a-InGaZnO$_4$ cooled at a rate of 270 × 10¹² K/s, Zn atom (bonded to 4 O at 1.92 to 2.02 Å) (the lower in coupling of 2 such), undefected host, quenched structure no. 1 / LAK on r²SCAN geometries (remark: such values missed their lab check; a learned potential made the glass) / electric quadrupole interaction constant C_Q(⁶⁷Zn) -21.0 MHz
amorphous In-Zn oxide (In:Zn = 1:2), Zn atom (bonded to 4 O and 1 H; to 4 O without the defect; 1.77 Å from the defect) at interstitial H (charge -1; as H on metal; nearest metals Zn at 1.7 Å, Zn at 1.7 Å, Zn at 1.8 Å, Zn at 2.8 Å and In at 3.2 Å) / LAK on r²SCAN geometries (remark: such values missed their lab check; a learned potential made the glass; it may ionize in a larger cell; usually not the lowest form at this charge) / electric quadrupole interaction constant C_Q(⁶⁷Zn) -18.9 MHz
indium zinc oxide (amorphous, 1 In per 3 Zn), Zn atom (bonded to 4 O at 1.90 to 2.20 Å), undefected host, quenched structure no. 1 / r²SCAN with semicore states (remark: such values missed their lab check; a learned potential made the glass) / electric quadrupole interaction constant C_Q(⁶⁷Zn) 25.2 MHz
amorphous In-Ga-Zn oxide (In:Ga:Zn = 1:3:6), Zn atom (bonded to 4 O at 1.93 to 2.07 Å), defect-free, quenched sample 3 / r2SCAN meta-GGA (remark: such values missed their lab check; a learned potential made the glass) / electric quadrupole interaction constant C_Q(⁶⁷Zn) 16.6 MHz / EFG tensor asymmetry 0.73
gallium zinc oxide (amorphous, 1 Ga per 2 Zn), Zn atom (bonded to 4 O; 3.91 Å from the defect) at interstitial H (charge -1; as H on metal; nearest metals Zn at 1.7 Å, Zn at 1.7 Å, Zn at 2.8 Å, Ga at 2.8 Å and Zn at 3.1 Å) / r2SCAN meta-GGA (remark: such values missed their lab check; a learned potential made the glass; usually not the lowest form at this charge) / electric quadrupole interaction constant C_Q(⁶⁷Zn) 28.5 MHz / EFG tensor asymmetry 0.60
amorphous 1:3:2 indium-gallium-zinc oxide, Zn atom (bonded to 4 O; 2.70 Å from the defect) at interstitial H (charge -1; as a hydroxyl; nearest metals Ga at 2.4 Å, Ga at 2.5 Å, Zn at 2.6 Å, Zn at 2.7 Å and In at 2.8 Å) / HSE06 on r²SCAN geometries (remark: such values missed their lab check; a learned potential made the glass; metals trap two of the electrons, and in HSE06 such forms are almost never as stable as charge +1) / electric quadrupole interaction constant C_Q(⁶⁷Zn) -30.5 MHz
amorphous 2:1:1 indium-gallium-zinc oxide, Zn atom (bonded to 5 O at 1.95 to 2.44 Å), undefected host, quenched structure no. 6 / LAK on r²SCAN geometries (remark: such values missed their lab check; a learned potential made the glass) / electric quadrupole interaction constant C_Q(⁶⁷Zn) -18.6 MHz
amorphous 1:1:2 indium-gallium-zinc oxide, Zn atom (with a share of the trapped electrons; neighbours O at 1.94, 1.96 and 2.16 Å; nearest metal Zn at 2.53 Å; 2.77 Å from the defect) at interstitial H (charge -1; as a hydroxyl; nearest metals Ga at 2.5 Å, Zn at 2.8 Å, In at 2.9 Å, Ga at 3.0 Å and Zn at 3.3 Å) / r2SCAN meta-GGA (remark: such values missed their lab check; a learned potential made the glass; metals trap two of the electrons, and in HSE06 such forms are almost never as stable as charge +1; includes a lasting rearrangement of the glass) / electric quadrupole interaction constant C_Q(⁶⁷Zn) 22.0 MHz / EFG tensor asymmetry 0.72
amorphous In-Ga-Zn oxide (In:Ga:Zn = 1:1:4), Zn atom (bonded to 5 O at 1.94 to 2.46 Å), defect-free, quenched sample 4 / r²SCAN with semicore states (remark: such values missed their lab check; a learned potential made the glass) / electric quadrupole interaction constant C_Q(⁶⁷Zn) -24.1 MHz
gallium zinc oxide (amorphous, 1 Ga per 1 Zn), Zn atom (bonded to 4 O; 3.76 Å from the defect) at an O vacancy (charge 0; the missing O was bonded to 1 Ga and 2 Zn; nearest metals Ga at 1.4 Å, Zn at 1.6 Å, Zn at 2.2 Å, Ga at 3.1 Å and Ga at 3.5 Å) / LAK on r²SCAN geometries (remark: such values missed their lab check; a learned potential made the glass) / electric quadrupole interaction constant C_Q(⁶⁷Zn) 24.2 MHz
gallium zinc oxide (amorphous, 1 Ga per 5 Zn), Zn atom (bonded to 4 O; 3.88 Å from the defect) (the lower in coupling of 2 such) at an O vacancy holding one H (charge -1; as H on metal; the missing O was bonded to 4 Zn; nearest metals Zn at 1.8 Å, Zn at 1.8 Å, Zn at 2.2 Å, Zn at 2.7 Å and Zn at 3.3 Å) / LAK on r²SCAN geometries (remark: such values missed their lab check; a learned potential made the glass; metals trap two of the electrons, and in HSE06 such forms are almost never as stable as charge +1) / electric quadrupole interaction constant C_Q(⁶⁷Zn) -14.2 MHz